Simulation summary

wurtzite GaN (space group P63mc), As on N's site next to interstitial N, net spin 1 μB at charge 0 and 0 μB at charge -1
functional: DFT-r2SCAN
remark: the pair isn't bound at some charges; such values missed their lab check
relaxation energy (charge 0, from the geometry of charge -1): 0.56 eV
Huang Rhys factor (charge 0, from the geometry of charge -1): 19
effective phonon energy (charge 0, along the 0/-1 configuration coordinate): 24 meV
relaxation energy (charge -1, from the geometry of charge 0): 0.49 eV
Huang Rhys factor (charge -1, from the geometry of charge 0): 16
effective phonon energy (charge -1, along the 0/-1 configuration coordinate): 23 meV

alpha-quartz SiO2 (space group P3221), B on Si's site
functional: r2SCAN with HSE06 band edges + a polaron self-interaction correction
remark: this method missed its lab check on levels
relaxation energy (electron capture at charge 0): 2.43 eV
mean phonon energy (electron capture at charge 0): 67 meV
lower bound on the Huang Rhys factor (electron capture at charge 0): 36.3
classical barrier to nonradiative capture (electron capture at charge 0): 0.52 eV

3C-SiC (space group F-43m), Cu on Si's site, net spin 3 μB at charge 0 and 2 μB at charge -1
functional: DD-r2SCAN
remark: the spin is unsure; such values missed their lab check
relaxation energy (charge 0, from the geometry of charge -1): 0.27 eV
Huang Rhys factor (charge 0, from the geometry of charge -1): 4.7
effective phonon energy (charge 0, along the 0/-1 configuration coordinate): 46 meV
relaxation energy (charge -1, from the geometry of charge 0): 0.27 eV
Huang Rhys factor (charge -1, from the geometry of charge 0): 4.6
effective phonon energy (charge -1, along the 0/-1 configuration coordinate): 48 meV

zircon-type ZrSiO$_{4}$, Y incorporated on the Zr sublattice, total magnetic moment 1 μB for q = 0 and 0 μB for q = -1
functional: HISS
remark: from an extrapolated curve; such values missed their lab check
relaxation energy (charge 0, from the geometry of charge -1): 1.50 eV
Huang Rhys factor (charge 0, from the geometry of charge -1): 38

bixbyite Y$_{2}$O$_{3}$, Ni incorporated on the Y sublattice, Y site surrounded by 6 O atoms averaging 2.28 Å away, m$_{tot}$(q = -2) = 1 μB, m$_{tot}$(q = -3) = 0 μB, q = -3 not in its ground-state configuration
functional: HISS
remark: it has rearranged away from the named sites; a lower electronic state was found; one charge would lose its carrier to a band; such values missed their lab check
relaxation energy (charge -2, from the geometry of charge -3): 1.49 eV
relaxation energy (charge -3, from the geometry of charge -2): 1.79 eV

rutile SnO$_{2}$ (space group P4$_{2}$/mnm), Fe incorporated on the Sn sublattice, total magnetic moment 3 μB for q = +1 and 4 μB for q = 0
functional: DD-r2SCAN
remark: such values missed their lab check
relaxation energy (charge +1, from the geometry of charge 0): 0.73 eV
Huang Rhys factor (charge +1, from the geometry of charge 0): 13
effective phonon energy (charge +1, along the +1/0 configuration coordinate): 45 meV
relaxation energy (charge 0, from the geometry of charge +1): 0.90 eV
Huang Rhys factor (charge 0, from the geometry of charge +1): 16
effective phonon energy (charge 0, along the +1/0 configuration coordinate): 52 meV

Si, interstitial F adjacent to Se on a lattice site, total magnetic moment 0 μB for q = +1 and 1 μB for q = 0
functional: HISS
remark: it has rearranged away from the named sites; such values missed their lab check
relaxation energy (charge +1, from the geometry of charge 0): 0.02 eV
Huang Rhys factor (charge +1, from the geometry of charge 0): 0.84
effective phonon energy (charge +1, along the +1/0 configuration coordinate): 21 meV
relaxation energy (charge 0, from the geometry of charge +1): 0.02 eV
Huang Rhys factor (charge 0, from the geometry of charge +1): 0.80
effective phonon energy (charge 0, along the +1/0 configuration coordinate): 20 meV

BN (space group F-43m), C on N's site, net spin 0 μB at charge +1 and 1 μB at charge 0
functional: DFT-HSE06
remark: from an extrapolated curve; such values missed their lab check
relaxation energy (charge +1, from the geometry of charge 0): 0.63 eV
Huang Rhys factor (charge +1, from the geometry of charge 0): 7.3

monoclinic ZrO2 (space group P21/c), Au on Zr's site, net spin 1 μB at charge 0 and 0 μB at charge -1
functional: DFT-r2SCAN
remark: one charge is never the lowest (negative U); from an extrapolated curve; such values missed their lab check
relaxation energy (charge 0, from the geometry of charge -1): 0.96 eV
Huang Rhys factor (charge 0, from the geometry of charge -1): 25

Ge, C on a lattice site adjacent to C on a lattice site, total magnetic moment 0 μB for q = 0 and 1 μB for q = -1
functional: DFT-r2SCAN
remark: the pair isn't bound at some charges; from an extrapolated curve; such values missed their lab check
relaxation energy (charge 0, from the geometry of charge -1): 0.39 eV
relaxation energy (charge -1, from the geometry of charge 0): 0.69 eV

beta-Si$_{3}$N$_{4}$, interstitial O adjacent to interstitial O, total magnetic moment 1 μB for q = -1 and 0 μB for q = -2
functional: HISS
remark: such values missed their lab check
relaxation energy (charge -1, from the geometry of charge -2): 1.70 eV
Huang Rhys factor (charge -1, from the geometry of charge -2): 40
effective phonon energy (charge -1, along the -1/-2 configuration coordinate): 39 meV
relaxation energy (charge -2, from the geometry of charge -1): 1.61 eV
Huang Rhys factor (charge -2, from the geometry of charge -1): 35
effective phonon energy (charge -2, along the -1/-2 configuration coordinate): 43 meV

c-BAs, Sb incorporated on the B sublattice, total magnetic moment 1 μB for q = +1 and 0 μB for q = 0
functional: DFT-r2SCAN
remark: such values missed their lab check
relaxation energy (charge +1, from the geometry of charge 0): 0.17 eV
Huang Rhys factor (charge +1, from the geometry of charge 0): 15
effective phonon energy (charge +1, along the +1/0 configuration coordinate): 11 meV
relaxation energy (charge 0, from the geometry of charge +1): 0.05 eV
Huang Rhys factor (charge 0, from the geometry of charge +1): 6.4
effective phonon energy (charge 0, along the +1/0 configuration coordinate): 8 meV

As1 Ga1, interstitial Ru, total magnetic moment 1 μB for q = +1 and 2 μB for q = 0
functional: DD-r2SCAN
remark: such values missed their lab check
relaxation energy (charge +1, from the geometry of charge 0): 0.17 eV
Huang Rhys factor (charge +1, from the geometry of charge 0): 13
effective phonon energy (charge +1, along the +1/0 configuration coordinate): 13 meV
relaxation energy (charge 0, from the geometry of charge +1): 0.17 eV
Huang Rhys factor (charge 0, from the geometry of charge +1): 13
effective phonon energy (charge 0, along the +1/0 configuration coordinate): 12 meV

Mg1 O1, Fe incorporated on the Mg sublattice, total magnetic moment 5 μB for q = +1 and 4 μB for q = 0
functional: HISS
remark: such values missed their lab check
relaxation energy (charge +1, from the geometry of charge 0): 1.31 eV
Huang Rhys factor (charge +1, from the geometry of charge 0): 16
effective phonon energy (charge +1, along the +1/0 configuration coordinate): 77 meV
relaxation energy (charge 0, from the geometry of charge +1): 1.33 eV
Huang Rhys factor (charge 0, from the geometry of charge +1): 17
effective phonon energy (charge 0, along the +1/0 configuration coordinate): 77 meV

monoclinic HfO$_{2}$, Si incorporated on the Hf sublattice adjacent to Nb incorporated on the Hf sublattice, net magnetization 1 μB (q = 0), 2 μB (q = -1), metastable geometry for q = -1
functional: DFT-r2SCAN
remark: from an extrapolated curve; such values missed their lab check
relaxation energy (charge -1, from the geometry of charge 0): 0.70 eV
Huang Rhys factor (charge -1, from the geometry of charge 0): 14

argutite (GeO$_{2}$), Fe incorporated on the Ge sublattice, net magnetization 2 μB (q = 0), 3 μB (q = -1), metastable geometry for q = -1
functional: DFT-HSE06
remark: a lower electronic state was found; such values missed their lab check
relaxation energy (charge 0, from the geometry of charge -1): 1.05 eV
Huang Rhys factor (charge 0, from the geometry of charge -1): 15
effective phonon energy (charge 0, along the 0/-1 configuration coordinate): 64 meV
relaxation energy (charge -1, from the geometry of charge 0): 1.14 eV
Huang Rhys factor (charge -1, from the geometry of charge 0): 16
effective phonon energy (charge -1, along the 0/-1 configuration coordinate): 66 meV